[r2SCAN + one-dimensional multiphonon theory with HSE06 coupling] IGZO (P2/m), iron replacing gallium, ordered cations, spin moment of 4 μB in the +1 charge state and 5 μB in the 0 charge state (remark: from an extrapolated curve; other routes probably dominate; such values missed their lab check badly, and real capture can be far faster): direct multiphonon capture cross-section at 300 K (hole capture at charge 0) = 1.1e-17 cm²